Formula, Symmetry, Functional, B/G ratio, Longitudinal speed of sound [km s⁻¹], Transverse acoustic velocity [km s⁻¹], Average elastic wave velocity vm [km s⁻¹], Debye temperature TD [K], Amorphous limit of the lattice thermal conductivity [W m⁻¹ K⁻¹]
C4H5AgN2, P21/c, r²SCAN+rVV10, 1.65, 4.05, 2.34, 2.60, 363, 1.1